Calculated properties

SnPbSb2O4ICl (Amm2), 1 + 1 superlattice
functional: PBEsol
remark: doubtful: it relaxed to a cell whose proportions differ from the given one's by over 8%
mean electronic relative permittivity: 6.871
long-wavelength refractive index (mean over directions): 2.621

AlCu₂GaO₄ (P2/c), superlattice period 2 + 2
functional: PBEsol
mean electronic relative permittivity: 5.881
long-wavelength refractive index (mean over directions): 2.425

BiO₄Y (C2/c)
functional: PBEsol
remark: doubtful
mean electronic relative permittivity: 6.342
long-wavelength refractive index (mean over directions): 2.518

AsMgP (I2₁2₁2₁), superlattice period 1 + 1
functional: PBEsol
remark: doubtful
mean electronic relative permittivity: 10.42
long-wavelength refractive index (mean over directions): 3.228

ZrSnSe2S2 (P-4), 2 + 2 superlattice
functional: PBEsol
remark: doubtful
mean electronic relative permittivity: 7.203
long-wavelength refractive index (mean over directions): 2.684

BeCa₂H₂MgSb₂ (P3m1), superlattice period 1 + 1
functional: PBEsol
mean electronic relative permittivity: 10.55
long-wavelength refractive index (mean over directions): 3.248

InNb₂O₈Sc (P2), superlattice period 1 + 1
functional: PBEsol
mean electronic relative permittivity: 5.993
long-wavelength refractive index (mean over directions): 2.448

CaO₂Sr (R3̄m), superlattice period 1 + 1
functional: PBEsol
mean electronic relative permittivity: 3.894
long-wavelength refractive index (mean over directions): 1.973
birefringence (extraordinary less ordinary index): 0.002